| formula | space group | functional | smallest separation between any platinum atom and another atom [Å] |
|---|---|---|---|
| Pt5Ni7 | #3 | GGA-PBEsol | 2.495 |
| PtAgF6 | #12 | r2SCAN meta-GGA | 1.933 |